Calculated properties

ωB97M-V//r²SCAN+rVV10 with a CCSD(T) cluster correction run on α-quartz SiO2(0001) with 9.7 geminal OH groups per nm², etch step (*O)SiF3 + HF(g) + NH3(g) → *OH + NH3(g) + SiF4(g) (HF breaking the last Si-O back bond, with NH3 as the proton's relay; once the site has reacted with 1 HF), A = 1.44 nm² per surface cell (remark: not checked against measurements; a proton is already shared or passed in the adsorbed state) finished: E_ads of both molecules together before reaction (negative if bound) = -1.06 eV
RPBE//r²SCAN+rVV10 run on (0001) surface of β-Si3N4 terminated by F (6.0 nm⁻²) and NH (6.0 nm⁻²), etch step (*N)2SiF2 + HF(g) + HF(g) → (*N)SiF3 + *NH + HF(g) (HF breaking the Si-N back bond, with a second HF as the proton's relay; once the site has reacted with 1 HF; the site also has a dative bond to *NH2), 1.50 nm² slab model (remark: not checked against measurements) finished: energy of co-adsorption of both molecules prior to reaction (exothermic negative) = -0.48 eV
RPBE//r²SCAN+rVV10 run on Ge(100)-(2×1), with one I on each dimer atom, etch step (*Ge)2(*GeI)GeI + H2O(g) + H2O(g) → (*Ge)2(*GeI)Ge(OH) + HI(g) + H2O(g) (H2O replacing I, with a second H2O as the proton's relay), 1.28 nm² cell (remark: not checked against measurements) finished: E_ads of both molecules together before reaction (negative if bound) = 0.68 eV, ΔE_r from isolated reactants to desorbed products = 0.31 eV, ΔE_rxn (separated reactants → adsorbed products, before desorption) = 0.36 eV, desorption energy (E_des) of both product molecules = -0.05 eV
RPBE//r²SCAN+rVV10 run on monoclinic ZrO2(001) carrying 7.5 bridging OH groups per nm², etch step *Zr + *OH + HF(g) + H2O(g) → *Zr-F + H2O(g) + H2O(g) (HF turning OH into H2O, with H2O as the proton's relay), 1.07 nm² slab model (remark: not checked against measurements) finished: energy of co-adsorption of both molecules prior to reaction (exothermic negative) = -0.51 eV, relative energy of the separated products (separated reactants = 0) = -0.27 eV, ΔE_rxn (separated reactants → separated products, best site found) = -0.59 eV, ΔE (separated reactants → adsorbed products) = -0.35 eV
RPBE//r²SCAN+rVV10 run on m-HfO2(-111) fluorinated to 18.3 F per nm², etch step *HfF4 + *O + HF(g) + HF(g) → *HfF4-F + *O-H + HF(g) (HF splitting its H-F bond over HfF4 and O, with a second HF as the proton's relay), initial bond lengths at one Hf site: Hf–O 1.96, 1.98, 2.22 Å, Hf–F 2.01, 2.05, 2.14, 2.34 Å, cell area 1.31 nm² (remark: not checked against measurements; the surface is metastable, as it has a lower form) finished: E_ads of both molecules together before reaction (negative if bound) = -0.19 eV, ΔE_r from isolated reactants to desorbed products = 1.42 eV
RPBE//r²SCAN+rVV10 run on (100)-oriented silicon (2×1 surface, 1 NH2 + 1 H on each dimer, all NH2 on one side of the dimer row), etch step (*Si)2(*SiH)Si(NH2) + HF(g) + HF(g) → (*Si)(*SiH)SiF(NH2) + *SiH + HF(g) (HF breaking the Si-Si back bond, with a second HF as the proton's relay), 1.18 nm² slab model (remark: not checked against measurements) finished: energy of co-adsorption of both molecules prior to reaction (exothermic negative) = -0.94 eV, relative energy of the separated products (separated reactants = 0) = -0.16 eV, ΔE_rxn (separated reactants → separated products, best site found) = -0.33 eV, ΔE (separated reactants → adsorbed products) = -0.33 eV